monoclinic SnNiSe$_{3}$ in C2/m by r2SCAN+rVV10 -> D$_{calc}$ 5.469 g/cm3, mean NN distance 2.414 angstrom, unit cell dimension a 15.40 angstrom, unit-cell edge length b 3.617 angstrom, lattice constant c 9.401 angstrom, conventional unit cell angle β 106.1 degrees
trigonal Sn$_{6}$Ag$_{5}$Au in P$\bar{3}$m1, using the AuCu$_{5}$Sn$_{6}$ cell parameters by TPSS -> calculated bandgap energy 0.00 eV
hexagonal Co$_{3}$N in P6$_{3}$22, ε$_{biax}$ = +0.8% in the (10$\bar{1}$0) plane by PBEsol+DMFT -> largest long-lived d-shell local moment in the paramagnetic state 0.526 μ_B, largest unscreened (instantaneous) d-shell local moment 1.558 μ_B, mass enhancement m*/m 2.060
rhombohedral AlScY$_{2}$O$_{6}$ in R$\bar{3}$, +0.8% uniaxial deformation along [0001] by SevenNet-l3i5 (machine-learned potential) (remark: without LO-TO splitting) -> highest Γ-point phonon frequency 683 1/cm
tetragonal Cd$_{2}$B$_{2}$SiO$_{7}$ in P$\bar{4}$2$_{1}$m by PBEsol -> ΔE$_{f}$ -2.17 eV atom⁻¹
trigonal PtTlAsO$_{6}$ in P312 by r2SCAN -> atomic volume 11.7 Å^3/atom
tetragonal NiRu$_{2}$Nb in P4/mmm, ε$_{biax}$ = -2.4% in the (100) plane by SevenNet-0 (machine-learned potential) -> energy relative to the unstrained structure 9.071 meV/atom, average in-plane normal stress (+ tensile, − compressive) -4.358 GPa
trigonal SnMnCl$_{6}$ in P312, using the MgSnCl$_{6}$ cell parameters by mTASK -> largest on-site spin moment 4.652 μ_B
SrIr2SiGe in I4mm by HSE06 -> ΔE$_{f}$ -0.88 eV atom⁻¹
thiourea (CH$_{4}$N$_{2}$S) in Pnma by LDA -> harmonic average of the effective mass of holes over crystal directions 1.315 mₑ
LaCuPb in P63mc by HSE12 -> N(E) within ~0.2 eV of E$_{F}$ 0.123 states/eV per atom
hexagonal Ir$_{3}$Mn$_{2}$Ge in P6$_{3}$/mmc by PET-OMat-S (machine-learned potential) (remark: not the ground state) -> VRH shear modulus G 48.20 GPa, Young's modulus (Voigt–Reuss–Hill average) 133.6 GPa, c$_{11}$ 293.3 GPa, c$_{12}$ 152.4 GPa, c$_{13}$ 128.2 GPa, c$_{33}$ 359.1 GPa
orthorhombic Ni$_{6}$Co$_{2}$FeMn$_{3}$ in Pmm2, ε$_{biax}$ = -1% in the (001) plane by PBEsol -> N(E) within ~0.4 eV of E$_{F}$ 1.222 states/eV per atom, spin polarization around the Fermi energy 17.20 %, largest on-site spin moment 2.690 μ_B, energy relative to the unstrained structure 3.097 meV/atom, average in-plane normal stress (+ tensile, − compressive) -4.701 GPa
orthorhombic TiBr$_{2}$Cl in Ama2 by r2SCAN+rVV10 -> atomic volume 26.6 Å^3/atom
triclinic C$_{10}$H$_{6}$Cl$_{2}$N$_{2}$O$_{4}$ in P$\bar{1}$ by rVV10 -> calculated minimum direct band gap 1.315 eV
Ru7Ir in P4/mmm by vdW-DF-C09 -> magnetic moment 0.45 μ_B/atom
monoclinic HfBaSb$_{2}$O$_{8}$ in C2/m, ε$_{biax}$ = -0.75% in the (001) plane by HSE06 -> calculated bandgap energy 4.38 eV
tetragonal Ag$_{6}$AuCuSc$_{4}$ in I4mm by PBEsol -> ΔE$_{f}$ -0.39 eV atom⁻¹
triclinic CH$_{8}$N$_{4}$O$_{4}$S in P$\bar{1}$, under 1 GPa pressure by HSE06+D3(BJ) -> calculated minimum direct band gap 7.075 eV
D03-ordered AlFe$_{3}$ by PBEsol -> atomic volume 11.3 Å^3/atom
trigonal Sn$_{4}$CoAuPd$_{2}$ in P$\bar{3}$m1 by MACE-MPA-0 (machine-learned potential) -> VRH shear modulus G 28.72 GPa, Young's modulus (Voigt–Reuss–Hill average) 77.91 GPa, c$_{11}$ 116.0 GPa, c$_{12}$ 83.04 GPa, c$_{13}$ 67.69 GPa, c$_{33}$ 146.4 GPa
monoclinic SnMgN$_{2}$O$_{8}$ in C2/m by DD-PBE0 -> calculated minimum direct band gap 5.171 eV
MgMnIrPt in F-43m by LDA (remark: not the ground state) -> atomic volume 13.8 Å^3/atom
tetragonal Ir$_{2}$FeHf$_{3}$ in P4/mmm by PET-OMat-S (machine-learned potential) -> c$_{11}$ 178.2 GPa, c$_{12}$ 199.2 GPa, c$_{13}$ 161.0 GPa, c$_{33}$ 226.6 GPa, c$_{44}$ 64.50 GPa